First-principles data

We ran PBEsol on HSE06 geometries on substitutional Ti on the Zr site adjacent to substitutional Ge on the Zr site in monoclinic ZrO₂ [No. 14] (charge +1, spin 1/2, about C1 symmetry, nucleus: Ti with 7 O at 1.84 to 2.44 Å, part of the defect, 2.02 Å from the atom with the most spin) (remark: not checked against measurements; a lower, rearranged state exists; the sign means little, as η is near 1) and found that its quadrupole coupling constant eQV_zz/h for titanium-47 is 24.9 MHz.

We ran DD-PBE0 on HSE06 geometries on a vacant O site adjacent to substitutional Mg on the Ti site in rutile TiO₂ (charge -1, spin 1/2, about C1 symmetry, nucleus: Ti with 6 O at 1.97 to 2.05 Å, with the most spin) (remark: not checked against measurements) and found that its quadrupole coupling constant eQV_zz/h for titanium-47 is 22.0 MHz.

We ran PBEsol on HSE06 geometries on substitutional Co on the Ti site in tetragonal SrTiO₃ [No. 140] (charge -1, spin 2, about C1 symmetry, nucleus: Ti with 6 O at 1.87 to 2.04 Å, 3.88 Å from the atom with the most spin) (remark: not checked against measurements; the ground state is unsure; some of the distortion may be the host's own) and found that its quadrupole coupling constant eQV_zz/h for titanium-47 is -12.9 MHz.